{"formula": "a-SiO2 with a surface OH coverage of 4.1 per nm²", "case": "H2O adsorbed on a full inhibitor layer of methanesulfonic acid (bound by MeSO3H + OH* → CH3SO3* + H2O; 3.4 per nm²), supercell area of 1.45 nm²", "xc": "transition-state theory on r2SCAN+rVV10", "remark": "this method missed its lab check on layers' densities and losses; one patch of a glass that a learned potential made; the slab has a lower form", "Arrhenius activation energy of molecular desorption at 250 °C [eV]": 0.49, "log10 A (s⁻¹), molecular desorption, 250 °C": 15.3, "log10 of the rate coefficient for molecular desorption in s⁻¹ at 150 °C": 9.4, "log10 of the rate coefficient for molecular desorption in s⁻¹ at 250 °C": 10.6, "log10 of the rate coefficient for molecular desorption in s⁻¹ at 350 °C": 11.3, "log10 of the rate coefficient for molecular desorption in s⁻¹ at 450 °C": 11.8}
{"formula": "amorphous Si3N4 with 4.3 NH2 and 4.3 NH per nm²", "case": "1-octanethiol adsorbed, 2.33 nm² cell", "xc": "transition-state theory on HSE06-D3(BJ)//r2SCAN+rVV10", "remark": "not checked against measurements; one patch of a glass that a learned potential made; the slab has a lower form", "Arrhenius activation energy of molecular desorption at 250 °C [eV]": 1.10, "log10 of the rate coefficient for molecular desorption in s⁻¹ at 150 °C": 6.1, "log10 of the rate coefficient for molecular desorption in s⁻¹ at 250 °C": 8.7, "log10 of the rate coefficient for molecular desorption in s⁻¹ at 350 °C": 10.4, "log10 of the rate coefficient for molecular desorption in s⁻¹ at 450 °C": 11.6}